We ran PBEsol+D3(BJ) on the (110) surface of tetragonal SrSiAs2 (space group I-42d, No. 122) (film 12.6 angstroms in thickness) and found that its ionization energy is 4.1 eV.
When monoclinic barium strontium iridium oxide (Ba2SrIrO6) (space group C2/m, No. 12) is calculated with MACE-MPA-0 (machine-learned potential), the formation energy is -2.2 eV/atom.
When a neutral Y-on-Mg antisite (next to 10 Mg, 1 Mn and 1 Y) in Mg14YMn (space group P-6m2) (32-atom cell, from the pure elements) is calculated with MACE-MPA-0 (machine-learned potential), the formation energy is 0.0 eV.
We ran GGA-PBEsol on rhombohedral sodium barium tantalum oxide (NaBa3TaO6) (space group R-3c, No. 167) and found that its calculated widest gap near the Fermi level is 3.499 eV and its calculated gap between filled and empty levels is 3.499 eV.
When the neutral point defect V_Ga (site 2 of 6) in trigonal Ga6Al2AsSb7 (space group P3m1, No. 156) (supercell size: 48 atoms) is calculated with r²SCAN (remark: doubtful: the moment doesn't fit the electron count, so bands are partly filled on this k-mesh), the net spin moment of the cell is 0.778 μB and the largest spin moment on one atom is 0.158 μB.
When the (110) surface of orthorhombic cobalt chromium oxide (CoCrO4) (space group Cmcm, No. 63) (film 8.9 angstroms in thickness) is calculated with GGA-PBEsol, the density of states within about 0.2 eV of the Fermi level is 0.616 states/eV per atom, the spin polarisation near the Fermi level is -29.71 % and the largest spin moment on one atom is 0.899 μB.
We ran SOGGA on the (100) surface of tetragonal intermetallic Mg3WRh4 (space group I4/mmm, No. 139) (film 10.9 angstroms in thickness) and found that its density of states within about 0.2 eV of the Fermi level is 0.480 states/eV per atom.
When the (100) surface of tetragonal Cs2PbCl2Br2 (space group I4/mmm, No. 139) (film 11.2 angstroms in thickness) is calculated with LDA, the electron affinity is 2.7 eV.